First-principles data

* baddeleyite-type HfO<sub>2</sub>, Hf-site Be, ground-state configuration in each charge state: DD-r2SCAN (remark: not checked against measurements) lowest eigenvalue of the elastic dipole tensor in charge state -2, with the Fermi level at the VBM (positive for lattice expansion) -2.5 eV, intermediate principal value of the elastic dipole tensor (positive = expansive) for charge state -2, Fermi level at the VBM 4.9 eV, highest elastic dipole principal value for the defect with charge -2, Fermi level at the top of the valence band (expansion positive) 12.2 eV
* wurtzite ZnO, Zn-site K, ground-state configuration in each charge state: DD-r2SCAN (remark: not checked against measurements) lowest eigenvalue of the elastic dipole tensor in charge state -1, with the Fermi level at the VBM (positive for lattice expansion) 11.3 eV, intermediate principal value of the elastic dipole tensor (positive = expansive) for charge state -1, Fermi level at the VBM 11.7 eV, highest elastic dipole principal value for the defect with charge -1, Fermi level at the top of the valence band (expansion positive) 11.7 eV
* wurtzite GaN [P63mc], Ni on Ga's site, in its lowest form at each charge: DFT-HSE06 (remark: not checked against measurements) lowest eigenvalue of the elastic dipole tensor in charge state -1, with the Fermi level at the VBM (positive for lattice expansion) 0.7 eV, intermediate principal value of the elastic dipole tensor (positive = expansive) for charge state -1, Fermi level at the VBM 2.3 eV, highest elastic dipole principal value for the defect with charge -1, Fermi level at the top of the valence band (expansion positive) 3.1 eV
* theta-Al<sub>2</sub>O<sub>3</sub>, W interstitial, at the lowest point of the migration energy curve: DFT-PBEsol (remark: a rival form or path lies close; the supercell may bias an open shell's anisotropy; not checked against measurements) lowest eigenvalue of the elastic dipole tensor in charge state +2, with the Fermi level at the VBM (positive for lattice expansion) 16.9 eV, intermediate principal value of the elastic dipole tensor (positive = expansive) for charge state +2, Fermi level at the VBM 27.0 eV, highest elastic dipole principal value for the defect with charge +2, Fermi level at the top of the valence band (expansion positive) 30.8 eV
* beta-Si<sub>3</sub>N<sub>4</sub>, Si-on-N antisite paired with a H interstitial, ground-state configuration in each charge state: DD-r2SCAN (remark: the pair may not be bound; not checked against measurements) lowest eigenvalue of the elastic dipole tensor in charge state -2, with the Fermi level at the VBM (positive for lattice expansion) 0.0 eV, intermediate principal value of the elastic dipole tensor (positive = expansive) for charge state -2, Fermi level at the VBM 30.7 eV, highest elastic dipole principal value for the defect with charge -2, Fermi level at the top of the valence band (expansion positive) 32.7 eV
* alpha-quartz SiO<sub>2</sub> [P3<sub>2</sub>21], F interstitial, at the lowest point of the migration energy curve: DFT-r2SCAN (remark: a rival form or path lies close; not checked against measurements) lowest eigenvalue of the elastic dipole tensor in charge state -1, with the Fermi level at the VBM (positive for lattice expansion) -0.5 eV, intermediate principal value of the elastic dipole tensor (positive = expansive) for charge state -1, Fermi level at the VBM 6.8 eV, highest elastic dipole principal value for the defect with charge -1, Fermi level at the top of the valence band (expansion positive) 9.7 eV
* cubic CaF<sub>2</sub>, interstitial F paired with a H interstitial, ground-state configuration in each charge state: DFT-r2SCAN (remark: not checked against measurements) algebraically smallest eigenvalue of P<sub>ij</sub>, the elastic dipole tensor, in the 0 charge state (positive if the crystal expands) 3.1 eV, second-largest principal component of the elastic dipole tensor for charge state 0 (positive if the defect expands the lattice) 6.4 eV, largest eigenvalue of the defect force-dipole tensor at charge 0 (positive when the defect expands the lattice) 6.4 eV
* MgO [Fm-3m], B on Mg's site next to interstitial H, in its lowest form at each charge: DFT-HSE06 (remark: not checked against measurements) lowest eigenvalue of the elastic dipole tensor in charge state +2, with the Fermi level at the VBM (positive for lattice expansion) 2.1 eV, intermediate principal value of the elastic dipole tensor (positive = expansive) for charge state +2, Fermi level at the VBM 6.0 eV, highest elastic dipole principal value for the defect with charge +2, Fermi level at the top of the valence band (expansion positive) 14.0 eV
* L12 Al<sub>3</sub>Sc [Pm-3m], Al-site Mn: DFT-r2SCAN (remark: not checked against measurements) minimum principal component of the elastic dipole tensor (positive = expansive) 0.4 eV, median of the three elastic dipole tensor eigenvalues (positive when the crystal tends to expand) 0.6 eV, elastic dipole tensor, max. principal value (> 0 for expansion) 0.6 eV
* diamond cubic Si, substitutional B dopant paired with a substitutional N dopant, ground-state configuration in each charge state: DFT-r2SCAN lowest eigenvalue of the elastic dipole tensor in charge state -1, with the Fermi level at the VBM (positive for lattice expansion) -25.9 eV, intermediate principal value of the elastic dipole tensor (positive = expansive) for charge state -1, Fermi level at the VBM -25.9 eV, highest elastic dipole principal value for the defect with charge -1, Fermi level at the top of the valence band (expansion positive) -4.6 eV
* zinc-blende SiGe, Ge monovacancy, alloy with ordered site occupancies, energetically preferred defect structure taken separately for each charge: DFT-r2SCAN (remark: the same atoms are lower as another defect; the spin is unsure; not checked against measurements) algebraically smallest eigenvalue of P<sub>ij</sub>, the elastic dipole tensor, in the 0 charge state (positive if the crystal expands) -18.0 eV, second-largest principal component of the elastic dipole tensor for charge state 0 (positive if the defect expands the lattice) -18.0 eV, largest eigenvalue of the defect force-dipole tensor at charge 0 (positive when the defect expands the lattice) 0.1 eV
* 4H-SiC [P63mc], F on C's site next to P on Si's site, in its lowest form at each charge: DD-r2SCAN (remark: not checked against measurements) lowest eigenvalue of the elastic dipole tensor in charge state +2, with the Fermi level at the VBM (positive for lattice expansion) -4.1 eV, intermediate principal value of the elastic dipole tensor (positive = expansive) for charge state +2, Fermi level at the VBM 4.3 eV, highest elastic dipole principal value for the defect with charge +2, Fermi level at the top of the valence band (expansion positive) 16.9 eV
* CuAu-type InGaAs<sub>2</sub>, Cr interstitial, ordered alloy, lowest-energy configuration along the migration path: DFT-HSE06 (remark: a rival form or path lies close; not checked against measurements) lowest eigenvalue of the elastic dipole tensor in charge state +1, with the Fermi level at the VBM (positive for lattice expansion) 4.7 eV, intermediate principal value of the elastic dipole tensor (positive = expansive) for charge state +1, Fermi level at the VBM 6.5 eV, highest elastic dipole principal value for the defect with charge +1, Fermi level at the top of the valence band (expansion positive) 6.5 eV
* wurtzite AlN [P63mc], interstitial Ca, in the lowest form on its migration path: DFT-HSE06 (remark: not checked against measurements) lowest eigenvalue of the elastic dipole tensor in charge state +2, with the Fermi level at the VBM (positive for lattice expansion) 15.8 eV, intermediate principal value of the elastic dipole tensor (positive = expansive) for charge state +2, Fermi level at the VBM 17.3 eV, highest elastic dipole principal value for the defect with charge +2, Fermi level at the top of the valence band (expansion positive) 40.2 eV
* cubic Y<sub>2</sub>O<sub>3</sub> [Ia-3], Y-site Cu, ground-state configuration in each charge state: DD-r2SCAN (remark: the supercell may bias an open shell's anisotropy; not checked against measurements) lowest eigenvalue of the elastic dipole tensor in charge state -1, with the Fermi level at the VBM (positive for lattice expansion) -8.5 eV, intermediate principal value of the elastic dipole tensor (positive = expansive) for charge state -1, Fermi level at the VBM -2.4 eV, highest elastic dipole principal value for the defect with charge -1, Fermi level at the top of the valence band (expansion positive) 0.7 eV
* InGaZnO4 [P2/m], Al on Zn's site next to Li on Zn's site, with its cations ordered, in its lowest form at each charge: DFT-HSE06 (remark: the supercell may bias an open shell's anisotropy; not checked against measurements) lowest eigenvalue of the elastic dipole tensor in charge state +1, with the Fermi level at the VBM (positive for lattice expansion) -9.4 eV, intermediate principal value of the elastic dipole tensor (positive = expansive) for charge state +1, Fermi level at the VBM -7.1 eV, highest elastic dipole principal value for the defect with charge +1, Fermi level at the top of the valence band (expansion positive) -0.2 eV